Calculated properties

We ran r2SCAN+rVV10//rev-vdW-DF2 on the reaction Mo(CH3NCH2)* → Mo* + CH3NCH2* on Si-terminated hexagonal MoSi2(10-11) (remark: the same calculation in rev-vdW-DF2 missed its lab check; the surface itself rearranges) and found that its transition-state energy relative to the adsorbed reactant is 1.27 eV.

We ran r2SCAN+rVV10//rev-vdW-DF2 on the CHCHCHCHCHC* ⟶ CHCCHCHCHC* + H* dissociation on the mixed Ru/Si-terminated (110) facet of RuSi (CsCl type) (remark: the same calculation in rev-vdW-DF2 missed its lab check; the barrier may be too low, as DFT didn't follow the whole path) and found that its transition-state energy relative to the adsorbed reactant is 1.02 eV.

When CC(O)CC(C)O* → CC(O)CCO* + C* on Mo(321) is calculated with optB88-vdW//rev-vdW-DF2 (remark: the same calculation in rev-vdW-DF2 missed its lab check), the transition-state energy relative to the adsorbed reactant is 1.21 eV.

When BHOC(CH₃)(CHC(CH₃)(O))(a) → BOC(CH₃)(CHC(CH₃)(O))(a) + H(a) on ruthenium(101̄5) is calculated with RPBE//rev-vdW-DF2, the transition-state energy relative to the adsorbed reactant is 0.05 eV.

When Rh(CH₂CHCH₂)₃* → Rh(CH₂CHCH₂)₂(CH₂CHCH)* + H* on Rh(211) is calculated with RPBE//rev-vdW-DF2 (remark: it probably has a faster way to split), the transition-state energy relative to the adsorbed reactant is 0.63 eV and the E_TS relative to the gas-phase reactant is -1.06 eV.

When SiI₃N(CH₃)₂* → SiI₂N(CH₃)₂* + I* on C49 TiSi₂(021) (Si-terminated, a < c < b setting) is calculated with RPBE//rev-vdW-DF2 (remark: the reactant is unbound in this method, so this means little), the transition-state energy relative to the adsorbed reactant is 0.15 eV.

When the reaction IrF* → Ir* + F* on Ir(211) precovered with 5.5 F per nm² (1.09 nm² cell) is calculated with rev-vdW-DF2 (remark: this method missed its lab check on clean surfaces' barriers; the barrier may be too high, as the path starts above the reactants' lowest state), the transition-state energy relative to the adsorbed reactant is 1.62 eV and the change in transition-state energy from the clean surface, with both energies relative to the gas is 1.59 eV.